Simulation summary

V dopant on the Si sublattice at the C core of the 90° Shockley partial on the basal plane in SiC (space group P6_3mc, No. 186) (4H polytype, Burgers vector 1/3⟨1-100⟩, line along ⟨11-20⟩, glide plane (0001), core structure: glide set, with the double-period reconstruction, one defect per 12.3 Å of line) was studied in DFT-r2SCAN (remark: this method missed its lab check in Si), where its binding energy to the dislocation (positive = attractive) at a Fermi level 0.48 eV above the VBM equals 0.58 eV and its binding energy to the dislocation (positive = attractive) at a Fermi level 2.4 eV above the VBM equals 1.04 eV.
Indium on the silicon site at the undissociated 60° dislocation in Si (space group Fd-3m, No. 227) (Burgers vector 1/2⟨110⟩, line along ⟨110⟩, glide plane (111), core structure: glide set, with a 5/7 ring and its core atoms paired along the line, one defect per 15.4 Å of line) was studied in dielectric-dependent r2SCAN hybrid on r2SCAN geometries (remark: the same calculation in r2SCAN missed its lab check), where its Eb to the dislocation (q = -1, Eb > 0 attractive) equals 1.23 eV.
Cr_Ga at the As core of the 30° Shockley partial dislocation in GaAs (space group F-43m, No. 216) (Burgers vector 1/6⟨112⟩, line along ⟨110⟩, glide plane (111), core structure: glide set, with its core atoms paired along the line, one defect per 16.0 Å of line) was studied in DFT-r2SCAN (remark: this method missed its lab check in Si; includes the potential of a charged line, which depends on the cell), where its binding energy to the dislocation (positive = attractive) at a Fermi level 0.1 eV above the VBM equals 0.58 eV and its binding energy to the dislocation (positive = attractive) at a Fermi level 0.65 eV above the VBM equals 1.09 eV.
In on Ga's site at the threading mixed (a+c) dislocation in GaN (space group P63mc) (Burgers vector 1/3⟨11-23⟩, line along [0001], glide plane (1-100), lowest core structure found, one defect per 10.4 Å of line) was studied in DFT-r2SCAN (remark: this method missed its lab check in Si; may not be converged with the cell's size; the clean core glided as it trapped holes), where its binding energy to the dislocation (positive = attractive) at a Fermi level 0.5 eV above the VBM equals 1.13 eV and its binding energy to the dislocation (positive = attractive) at a Fermi level 1.99 eV above the VBM equals 1.13 eV.